kesterite Cu2ZnGeTe4 was studied in rSCAN (remark: doubtful: it includes the strain energy of another functional's geometry), where its E_form equals -0.24 eV atom⁻¹.
Within DFT (PBEsol), KNa2Au3BiSb [R3m, rhombohedral] is found to have an E_form of -0.34 eV atom⁻¹.
AgAlSnS4 [I-4, tetragonal] was studied in HSE06 hybrid DFT, where its E_form equals -0.69 eV atom⁻¹.
RbZnAs [P4/nmm, tetragonal] was studied in PET-MAD-S 1.6 (machine-learned potential), where its E_form equals -0.54 eV atom⁻¹.